DFT results

PBE0-D3(BJ) on r²SCAN+rVV10 geometries run on borophosphosilicate glass (Si28B6P4O75, B:P:Si = 3:2:14), reaction P=O + HF → P(F)-OH of one molecule with one P=O bond, for one 1.45 Å P=O bond chosen for a low-energy transition state, attacked P bonded to 4 O, double-bonded O to 1 P (remark: not checked against measurements; the glass is a bond-switching model) finished: relative energy ΔE of the reactant complex (free gas + empty glass = 0) = -0.55 eV